First-principles data

Within transition-state theory on ωB97M-V//PBE0-D3(BJ), the gas-phase reaction Ga(iPr-amd) + H2O → Ga(OH) + HiPr-amd (iPr-amd: N,N'-diisopropylacetamidinato) (remark: not checked against measurements; the saddle lies below the separated products; the reactants first form a complex; the barrier from the reactants' complex may be much higher) is found to have a lg(k′/s⁻¹) at 300 °C and 100 Pa coreactant partial pressure, pseudo-first-order of 2.9 and a lg(k′/s⁻¹) at 400 °C and 100 Pa coreactant partial pressure, pseudo-first-order of 2.7.

the gas-phase reaction Ir(iPr-amd)3 + H2O → Ir(OH)(iPr-amd)2 + HiPr-amd (iPr-amd: N,N'-diisopropylacetamidinato) was studied in transition-state theory on r²SCAN-D4//PBE0-D3(BJ) (remark: not checked against measurements; the saddle lies below the separated products; the barrier from the reactants' complex may be much higher), where its lg(k′/s⁻¹) at 200 °C and 100 Pa coreactant partial pressure, pseudo-first-order equals -5.7, its lg(k′/s⁻¹) at 300 °C and 100 Pa coreactant partial pressure, pseudo-first-order equals -4.2 and its lg(k′/s⁻¹) at 400 °C and 100 Pa coreactant partial pressure, pseudo-first-order equals -3.1.